(001)-oriented clinopyroxene CaZnGe₂O₆ surface, thickness t = 10.5 Å
functional: PET-OMat-S (machine-learned potential)
specific surface energy: 0.72 J m-2

NbPd8 (space group I4/mmm), (100) surface, 8.2 Å film
functional: PBEsol
specific surface energy: 2.15 J m-2

(110)-oriented Ag₄Zn₅Al surface (space group P4/mmm, no. 123), thickness t = 5.9 Å
functional: HISS
remark: doubtful: it includes the strain energy of another functional's geometry
specific surface energy: 0.97 J m-2

(100)-oriented In₅PAs₄ surface (space group I4/mmm, no. 139), thickness t = 6.0 Å
functional: r2SCAN
specific surface energy: 0.73 J m-2

(112̄0)-oriented ScInSe₂ surface (space group R3̄m, no. 166), thickness t = 7.7 Å
functional: PBEsol
specific surface energy: 0.57 J m-2

(112̄0)-oriented RbNaTlBi surface (space group R3m, no. 160), thickness t = 7.9 Å
functional: HSE06
specific surface energy: 0.22 J m-2

(100)-oriented SrZnIn₂Sn surface (space group I4mm, no. 107), thickness t = 4.7 Å
functional: PET-OMat-S (machine-learned potential)
specific surface energy: 0.47 J m-2

(001)-oriented VMo₄ surface (space group C2/m, no. 12), thickness t = 5.3 Å
functional: HSE03
remark: doubtful: it includes the strain energy of another functional's geometry
specific surface energy: 3.39 J m-2

CrP₂ (chromium diphosphide) (space group C2/m, no. 12), (100) facet, thickness t = 7.1 Å
functional: r2SCAN
specific surface energy: 1.54 J m-2

antifluorite Mg2Ge (space group Fm-3m), (110) surface, 6.7 Å film
functional: LDA
specific surface energy: 0.96 J m-2

(112̄0)-oriented CrWN₂ surface (space group R3m, no. 160), thickness t = 7.1 Å
functional: MACE-MPA-0 (machine-learned potential)
remark: not the ground state
specific surface energy: 1.66 J m-2

Na2ZnSiSe4 (space group I-4), (100) surface, 10.0 Å film
functional: r2SCAN
remark: doubtful: it includes the strain energy of another functional's geometry
specific surface energy: 0.32 J m-2

Y3Rh2Au3 (space group P-62m), (10-10) surface, 18.5 Å film
functional: HSE06
remark: doubtful: it includes the strain energy of another functional's geometry
specific surface energy: 1.47 J m-2

(100)-oriented RuRh₂Pt surface (space group I4̄m2, no. 119), thickness t = 7.6 Å
functional: PET-OMAD-S (machine-learned potential)
specific surface energy: 2.69 J m-2

(0001)-oriented Co₃Ga₂Al₂ surface (space group R3̄m, no. 166), thickness t = 6.4 Å
functional: SOGGA
specific surface energy: 1.70 J m-2

(001)-oriented UMn₄P₂ surface (space group P4₂/mnm, no. 136), thickness t = 5.4 Å
functional: PBEsol+SOC
remark: doubtful
specific surface energy: 2.83 J m-2